| compound | symmetry | theory | lattice constant a [Å] | lattice constant b [Å] | lattice constant c [Å] | density [g/cm³] | mean distance to the nearest neighbour [Å] | β of the conventional cell [°] |
|---|---|---|---|---|---|---|---|---|
| monoclinic AuLaO2S | P2_1 | DFT-HSE06 | 4.047 | 6.845 | 7.530 | 6.494 | 2.133 | 101.3 |